First-principles data

Crystal & Symmetry & System & experiment & Method & Remark & Result \\
\hline
GaAl$_{3}$N$_{4}$ & Pm & C substituting for N (CN) (site 2 of 4), site fraction 1/16 & - & DFT-r2SCAN & - & net spin moment of the cell 0.998 μB; largest spin moment on one atom 0.332 μB \\
ZrO2 & P42/nmc & (100) surface, 3.6 Å film & ZrO2 (tetragonal, P42/nmc): mean surface energy 0.9 J/m² (powder, nanostructure, surface enthalpy, nanocrystalline, area from XRD crystallite size, oxide melt solution calorimetry) & DFT-PBE & doubtful: it includes the strain energy of another functional's geometry & surface energy 0.83 J/m² \\
Al$_{5}$P$_{2}$As$_{3}$ & R3m & neutral Al-on-P antisite defect (AlP) (site 2 of 2), simulation box of 70 atoms & - & PBE0 & - & theoretical gap between filled and empty levels 1.269 eV; net spin moment of the cell 2 μB; largest spin moment on one atom 0.164 μB \\
GeSi$_{3}$C$_{3}$Sn & P3m1 & neutral C vacancy defect (VC) (next to 1 Si), relative to the pure elements, supercell of 32 atoms & - & DFT-PBE & - & defect formation energy -1.18 eV \\
Li$_{5}$In$_{4}$ & P$\bar{3}$m1 & - & - & vdW-DF & - & density of states within about 0.4 eV of the Fermi level 0.173 states/eV per atom \\
TaNbC$_{2}$ & P1 & Ti substituting for Nb (TiNb) (site 2 of 3), site fraction 1/6 & - & DFT-r2SCAN & - & density of states within about 0.4 eV of the Fermi level 0.324 states/eV per atom \\
BaAlSiH & P3m1 & (11$\bar{2}$0) surface, d$_{slab}$ = 8.6 Å & - & DFT-PBE & doubtful: it includes the strain energy of another functional's geometry & surface energy 0.77 J/m² \\
2H-AlN & - & (10$\bar{1}$0) surface, d$_{slab}$ = 13.5 Å & AlN (P63mc): ionisation energy 9.5 eV (air-exposed epitaxial film, unchanged after sputter and anneal, synchrotron ARUPS) & DFT-PBE & - & ionization potential 5.63 eV \\
bcc Nb & - & (110) surface, d$_{slab}$ = 4.6 Å & Nb (Im-3m): mean surface energy 2.1 J/m² (high temperature, near melting point) & MACE-MPA-0 (machine-learned potential) & - & surface energy 2.01 J/m² \\
ilmenite NaSbO3 & R-3 & (11-20) surface, 5.3 Å film & - & HSE06@PBE & - & electron affinity 4.03 eV \\
HfTiN$_{2}$ & P$\bar{3}$m1 & (10$\bar{1}$0) surface, d$_{slab}$ = 10.5 Å & - & DFT-PBE & - & density of states within about 0.2 eV of the Fermi level 0.426 states/eV per atom \\
As$_{4}$SeS & P3m1 & I substituting for Se (ISe) (site 2 of 2), site fraction 1/6 & - & DFT-PBEsol & doubtful & density of states within about 0.4 eV of the Fermi level 0.339 states/eV per atom \\
Ga$_{3}$Te$_{2}$Se & C2/m & - & - & PBE+D3(BJ) & - & volume 28.1 Å³ per atom \\
Zr$_{6}$CuBi$_{2}$ & P$\bar{6}$2m & Hf substituting for Zr (HfZr) (11-fold site), 16.7% Hf doping & - & DFT-PBE & - & density of states within about 0.4 eV of the Fermi level 0.791 states/eV per atom \\
LaHg & P4/mmm & Zn substituting for Hg, under +3% of biaxial strain in the (001) plane, 1 in 16 & - & DFT-PBEsol & - & density of states within about 0.4 eV of the Fermi level 1.128 states/eV per atom \\
wurtzite InN & P6$_{3}$mc & (10$\bar{1}$0) surface, d$_{slab}$ = 12.2 Å & - & DFT-PBEsol & - & ionization potential 5.19 eV \\